First-principles data

Within DFT (r2SCAN), Hf-doped wurtzite AlN with Hf on 6.25% of cation sites and charge-compensating vacancies on 2.08% of cation sites (cell and ions relaxed to zero stress, single Al$_{44}$Hf$_3$N$_{48}$ SQS cell) is found to have a piezoelectrically stiffened longitudinal sound velocity along the c axis of 9.62 km/s.

wurtzite-type GaN with magnesium substituted on 16.7% and silicon on 16.7% of the cation sites (film orientation (0001), 0% biaxial strain, Ga$_{32}$Mg$_8$Si$_8$N$_{48}$ simulation cell, one quasi-random structure) was studied in DFT (r2SCAN) (remark: not checked against measurements), where its piezoelectrically stiffened longitudinal sound velocity along the c axis equals 8.42 km/s.

Within r2SCAN+rVV10, wurtzite-type AlN with zinc substituted on 8.33% and zirconium on 8.33% of the cation sites (film orientation (0001), 0% biaxial strain, Al$_{40}$Zn$_4$Zr$_4$N$_{48}$ simulation cell, one quasi-random structure) (remark: not checked against measurements) is found to have a piezoelectrically stiffened longitudinal sound velocity along the c axis of 9.65 km/s.

wurtzite-type AlN with zinc substituted on 12.5% and zirconium on 12.5% of the cation sites (cell and ions relaxed to zero stress, single Al$_{36}$Zn$_6$Zr$_6$N$_{48}$ SQS cell) was studied in r2SCAN+rVV10, where its piezoelectrically stiffened longitudinal sound velocity along the c axis equals 8.84 km/s.